Task: estimate the HSE06 result for orthorhombic GeAsSe (space group Pnna).
Answer: computed energy band gap 2.3 eV

Q: What does HSE06 give for ZnBeS2 (space group Cm)?
A: The computed energy band gap is 4.1 eV.

Q: What does HSE06 give for orthorhombic K2SrO2 (space group Pbcn)?
A: The computed energy band gap is 3.1 eV.

Q: What does HSE06 give for VP2O7 (space group P-1)?
A: The computed energy band gap is 2.9 eV.

Task: estimate the HSE06 result for orthorhombic Ni2PtIrO8 (space group Cmm2).
Answer: computed energy band gap 0.0 eV

Task: estimate the DD-r2SCANH with spin-orbit coupling result for tetragonal Cs4BaCaH8 (space group P4/nmm).
Answer: computed energy band gap 3.2 eV

Task: estimate the HSE06 result for monoclinic ordered Mg0.5Zn0.5As (space group C2/m).
Answer: computed energy band gap 0.0 eV

Task: estimate the G0W0 with spin-orbit coupling result for monoclinic Lu4Zr3O10SCl2 (space group Pm).
Answer: computed energy band gap 5.2 eV

Q: What does HSE06 give for rhombohedral ErCuOS (space group R-3m) (remark: 4f levels left out)?
A: The computed energy band gap is 2.7 eV.

Q: What does HSE06 give for orthorhombic LuF3?
A: The computed energy band gap is 10.0 eV.

Q: What does HSE06 give for hexagonal Rb4Dy3BiO8 (space group P63/mmc) (remark: 4f levels left out)?
A: The computed energy band gap is 3.8 eV.

Q: What does r2SCAN+rVV10 give for cubic PtZn3 (space group Pm-3m)?
A: The computed energy band gap is 0.0 eV.

Q: What does HSE06 give for cubic BaH2 (space group Fm-3m)?
A: The computed energy band gap is 2.3 eV.

Task: estimate the r2SCAN+rVV10 result for trigonal AcI3 (space group P-31m) (spin-restricted).
Answer: computed energy band gap 3.6 eV

Q: What does r²SCAN give for Fe3Ni3In2N2 (space group R-3m)?
A: The computed energy band gap is 0.0 eV.

Task: estimate the HSE06 result for triclinic Sr7Bi2Sn23O32 (space group P1).
Answer: computed energy band gap 0.9 eV